First-principles data

Calculations on Ir(CH2CHCH2)3(a) → Ir(CH2CHCH2)2(CH2CHCH)(a) + H(a) on the Ir(111) surface with a preadsorbed oxygen density of 7.4 atoms/nm² (1.61 nm² cell) with rev-vdW-DF2 (remark: the barrier may be too low, as DFT didn't follow the whole path) yield a C-H distance in the transition state (breaking bond) of 1.44 Å, a magnitude of the transition state's imaginary frequency (rigid slab) of 464 cm-1, a net Bader charge on the adsorbate in the transition state of 0.50 e and a zero-point correction to the forward barrier of -0.17 eV.